First-principles data

Calculations on gaseous C2H5Br⁻ (doublet, in loosely held pieces, anion of: bromoethane) with ωB97X-D3(BJ) yield a Hirshfeld charge q(Br) of -0.86 e and a Hirshfeld spin on Br of 0.00.